First-principles data

1. chernovite (YAsO4), temperature: 300: r²SCAN lattice thermal conductivity along c at 300 K by the Boltzmann equation in r2SCAN 18.03 W/(m K), ratio of the lattice thermal conductivity to the linear expansion at 300 K in r2SCAN 3.54 MW/m
2. CuAu-ordered Ga0.5Al0.5N (P-4m2, no. 115), temperature: 300: r²SCAN lattice thermal conductivity along c at 300 K by the Boltzmann equation in r2SCAN 115.56 W/(m K)
3. 2H-CuAlO2 (P63/mmc), temperature: 300, grain: 1000: r²SCAN lattice thermal conductivity along c at 300 K by the Boltzmann equation in r2SCAN 79.73 W/(m K) [observed: CuAlO2 (delafossite, R-3m): thermal conductivity = 3.5 W/(m K) (298 K, bulk material)]
4. Ir5In3S12 (C2/c, no. 15), temperature: 300: r2SCAN+rVV10 lattice thermal conductivity along c at 300 K by the Boltzmann equation in r2SCAN 10.64 W/(m K)